Calculated properties

reaction Rh(EtCp)(chd)* → Rh(EtCp)* + chd* on Rh(111) precovered with 10.2 H per nm², 1.57 nm² cell, chd: 1,3-cyclohexadiene
functional: r²SCAN+rVV10//rev-vdW-DF2
remark: the same calculation in rev-vdW-DF2 missed its lab check on clean surfaces' barriers; the energy of spin polarization is rev-vdW-DF2's; DFT didn't follow the whole path; the slab's lower magnetic state isn't used
activation barrier from the adsorbed reactant: 2.11 eV
energy of the transition state relative to the gas-phase reactant: 0.47 eV

amorphous gallium-zinc oxide (1:1 Ga:Zn), Zn atom (neighbours O at 1.86, 1.88 and 1.89 Å; nearest metal Zn at 2.98 Å; 2.13 Å from the defect) at an O vacancy (charge +2; the missing O was bonded to 4 Zn; nearest metals Zn at 1.8 Å, Zn at 2.1 Å, Zn at 2.4 Å, Zn at 2.5 Å and Ga at 3.0 Å)
functional: LAK on r²SCAN geometries
remark: such values missed their lab check; a learned potential made the glass
quadrupole coupling C_Q of ⁶⁷Zn: 55.9 MHz
field-gradient asymmetry η: 0.32